{"formula": "intermetallic ReIr2", "sg": "Pnma", "xc": "r2SCAN", "net magnetic moment μ [Bohr magnetons per atom]": 0.0}
{"formula": "calcium lead oxide Ca7PbO8", "sg": "Fm-3m", "case": "(100) face", "xc": "r2SCAN", "surface energy per unit area [J m⁻²]": 0.6}
{"formula": "Sn3Ta7O20", "sg": "C2/c", "xc": "r2SCAN", "remark": "the magnetic order is undecided", "net magnetic moment μ [Bohr magnetons per atom]": 0.0}
{"formula": "silver magnesium telluride AgMg3Te4", "sg": "P-43m", "xc": "r2SCAN", "volumetric mass density [g/cm3]": 4.30, "decomposition energy (negative if stable) [meV/atom]": 104, "crystal binding energy relative to isolated atoms [eV/atom]": 2.85, "density of states at the Fermi energy [per eV per atom]": 1.00}
{"formula": "Au7Hg", "sg": "R-3m", "case": "(0001) surface", "xc": "r2SCAN", "surface energy per unit area [J m⁻²]": 0.5}
{"formula": "MgHf4Nb6Sn4C8", "sg": "P2/m", "xc": "r2SCAN", "volumetric mass density [g/cm3]": 8.69, "decomposition energy (negative if stable) [meV/atom]": 82, "crystal binding energy relative to isolated atoms [eV/atom]": 6.69, "density of states at the Fermi energy [per eV per atom]": 0.33}
{"formula": "tantalum carbide Ta3C2", "sg": "P-3m1", "xc": "r2SCAN", "mean atomic volume [Å^3/atom]": 13}
{"formula": "Ho3Sb5O12", "sg": "I-43m", "xc": "r2SCAN", "volumetric mass density [g/cm3]": 6.95, "decomposition energy (negative if stable) [meV/atom]": -44}